With transition-state theory on r2SCAN+rVV10, we obtain for a single Ru adatom on Cu(111) under 1.5% of biaxial compression (remark: not checked against measurements; only a scale, as the barrier is under 3 kT) an adatom hop rate per path along the easy diffusion direction at 25 °C of 1e+12 s⁻¹, an adatom hop rate per path along the easy diffusion direction at 100 °C of 1.1e+12 s⁻¹, an adatom hop rate per path along the easy diffusion direction at 250 °C of 1.3e+12 s⁻¹ and an adatom hop rate per path along the easy diffusion direction at 400 °C of 1.4e+12 s⁻¹.